DFT results

Task: estimate the HSE06 result for a Sr-on-Ba substitution (Sr<sub>Ba</sub>) in rhombohedral barium bismuthate in R-3 (1 in every 6 substituted).
Answer: energy of substitution 0.19 eV

Task: estimate the r²SCAN+rVV10 result for a W-on-Zr substitution (W<sub>Zr</sub>) in Al<sub>3</sub>Zr<sub>2</sub> in Fdd2 (1 in every 12 substituted) (remark: doubtful: it includes the strain energy of another functional's geometry).
Answer: energy of substitution 1.56 eV

Q: What does r²SCAN+SOC give for an Ag-on-Mg substitution (Ag<sub>Mg</sub>) in BiPdMg<sub>2</sub> in P4/mmm (1 in every 16 substituted) (remark: doubtful: it includes the strain energy of another functional's geometry)?
A: The energy of substitution is 0.67 eV.

Q: What does MACE-MPA-0 (machine-learned potential) give for Sc substituting for Y in Ba2YPdO6 in Fm-3m (1 in 4)?
A: The energy of substitution is 0.10 eV.

Q: What does vdW-DF3-opt2 give for Sb substituting for Te (site 3 of 3) in a sheet of HfZr2Se3Te3 (1 in 9) (remark: doubtful: it includes the strain energy of another functional's geometry)?
A: The energy of substitution is 1.30 eV.

Q: What does PBEsol give for a Zn-on-Co substitution (Zn<sub>Co</sub>) in Co<sub>8</sub>RhS<sub>8</sub> in I4/mmm (1 in every 16 substituted)?
A: The energy of substitution is 1.29 eV.

Task: estimate the r²SCAN+D3(BJ)-ATM result for P substituting for Te in AgGaSeTe in I212121 (1 in 8).
Answer: energy of substitution 1.03 eV

Q: What does r2SCAN give for Mo substituting for Nb (next to 12 Nb, 1 Pd and 1 W) in Nb6WPd in I4/mmm (1 in 24)?
A: The energy of substitution is -0.05 eV.

Q: What does r2SCAN give for La substituting for Ca (next to 8 Ge and 4 Pt) in Ca2PtGe3 in P6/mmm (1 in 8)?
A: The energy of substitution is -0.64 eV.

Q: What does SOGGA give for a S-on-Se substitution (S<sub>Se</sub>) (site 2 of 3) in Zn<sub>5</sub>HgSe<sub>3</sub>Te<sub>3</sub> in P3m1 (1 in every 12 substituted)?
A: The energy of substitution is -0.08 eV.

Q: What does SCAN+rVV10 give for a Si-on-Tl substitution (Si<sub>Tl</sub>) in TlAuS<sub>2</sub> in P4/mbm (1 in every 8 substituted) (remark: doubtful: it includes the strain energy of another functional's geometry)?
A: The energy of substitution is 3.27 eV.

Q: What does MACE-MPA-0 (machine-learned potential) give for a Gd-on-La substitution (Gd<sub>La</sub>) in Pd<sub>2</sub>LaMg<sub>2</sub> in I4/mmm (1 in every 5 substituted)?
A: The energy of substitution is 0.23 eV.

Task: estimate the PBEsol result for Pd substituting for Ni in Y2PtNiC in P4/mmm (1 in 6).
Answer: energy of substitution 0.29 eV

Q: What does HSE06+D3(BJ) give for P substituting for S (site 1 of 4) in Hf3Zr2S8Te2 in P-3m1 (1 in 32)?
A: The energy of substitution is 2.09 eV.

Task: estimate the r2SCAN result for a Lu-on-Ag substitution (Lu<sub>Ag</sub>) in L12 AgPt<sub>3</sub> (1 in every 8 substituted) (remark: doubtful).
Answer: energy of substitution -4.33 eV

Q: What does r2SCAN give for a Se-on-Te substitution (Se<sub>Te</sub>) in TlMgKSiTe<sub>4</sub> in I222 (1 in every 16 substituted)?
A: The energy of substitution is -0.55 eV.

Task: estimate the r2SCAN result for an As-on-Si substitution (As<sub>Si</sub>) (next to 3 Ge and 1 Si) in ordered Ge<sub>0.75</sub>Si<sub>0.25</sub> in C2 (1 in every 6 substituted).
Answer: energy of substitution 0.36 eV

Q: What does HSE06 give for an In-on-Al substitution (In<sub>Al</sub>) (site 1 of 3) in Al<sub>4</sub>Pt<sub>3</sub>IrY<sub>2</sub> in P-4m2 (1 in every 16 substituted)?
A: The energy of substitution is 1.04 eV.

Task: estimate the rMS-RPBEl result for Sn substituting for Al (site 1 of 2) in Ga3Al4P7 in Imm2 (1 in 8) (remark: doubtful: it includes the strain energy of another functional's geometry).
Answer: energy of substitution 2.36 eV

Q: What does r²SCAN+SOC give for a Tl-on-Ge substitution (Tl<sub>Ge</sub>) in PdGeS in Pca2<sub>1</sub> (1 in every 8 substituted) (remark: doubtful: it includes the strain energy of another functional's geometry)?
A: The energy of substitution is 1.44 eV.

Task: estimate the rVV10 result for a vanadium-on-Si substitution in orthorhombic silicon diselenide (1 in every 12 substituted).
Answer: energy of substitution -0.25 eV

Task: estimate the r2SCAN result for a K-on-La substitution (K<sub>La</sub>) in AuLaSi in P-6m2 (1 in every 8 substituted).
Answer: energy of substitution 2.58 eV

Task: estimate the optB88-vdW result for Cu substituting for Ga in hexagonal InGaO3 in P63/mmc (1 in 6) (remark: doubtful: it includes the strain energy of another functional's geometry).
Answer: energy of substitution 4.02 eV

Task: estimate the PBEsol result for a Bi-on-As substitution (Bi<sub>As</sub>) in ZnPd<sub>7</sub>As<sub>2</sub>Te<sub>2</sub> in I4/mmm (1 in every 4 substituted).
Answer: energy of substitution 0.60 eV

Task: estimate the r²SCAN+rVV10 result for Pb substituting for In in InGaAl4Sb6 in Pm (1 in 4) (remark: doubtful).
Answer: energy of substitution 1.27 eV

Task: estimate the r²SCAN+rVV10 result for Na substituting for Ni in Ni2SiO4 in Fd-3m (1 in 16).
Answer: energy of substitution -0.15 eV

Q: What does r2SCAN give for a Cd-on-Fe substitution (Cd<sub>Fe</sub>) in Sn<sub>2</sub>FeLiO<sub>6</sub> in C2/c (1 in every 4 substituted) (remark: not the ground state)?
A: The energy of substitution is 2.23 eV.

Q: What does r²SCAN+SOC give for Li substituting for Ag in CaMgAgGa in F-43m (1 in 8) (remark: doubtful: it includes the strain energy of another functional's geometry)?
A: The energy of substitution is 0.00 eV.

Q: What does PBEsol give for Si substituting for Ge (site 4 of 4) in ZrMn6GaGe5 in P-6m2 (1 in 15)?
A: The energy of substitution is -0.20 eV.

Q: What does AM05 give for a Sn-on-Mg substitution (Sn<sub>Mg</sub>) (site 2 of 3) in Mg<sub>5</sub>Sb in Cmmm (1 in every 30 substituted) (remark: doubtful: it includes the strain energy of another functional's geometry)?
A: The energy of substitution is -0.15 eV.

Q: What does PET-OMAD-S (machine-learned potential) give for a Pb-on-Ga substitution (Pb<sub>Ga</sub>) in GaCa<sub>3</sub>O in Pm-3m (1 in every 7 substituted)?
A: The energy of substitution is -0.98 eV.

Q: What does PET-MAD-S 1.6 (machine-learned potential) give for B substituting for C (site 4 of 4) in Ti4Ta3NbC8 in P-1 (1 in 16)?
A: The energy of substitution is 0.51 eV.